crystal & space group & method & remark & result \\
\hline
La4Te3SeS3 & C2 & PET-OMAD-S+D3(BJ) (machine-learned potential) & without LO-TO splitting & highest phonon wavenumber at q = 0 (without LO–TO splitting) 285 1/cm \\
BaScPdCd & R3m & MACE-MPA-0 (machine-learned potential) & - & softest optical mode frequency at q = 0 (negative if unstable) 60.00 1/cm \\